Computed values

r2SCAN gives Mg and Zr co-doped wurtzite GaN (12.5% and 12.5% of cation sites, respectively) (stress-free, one quasi-random Ga36Mg6Zr6N48 cell) (remark: not checked against measurements) a k$_t$^2 of 7.5 %.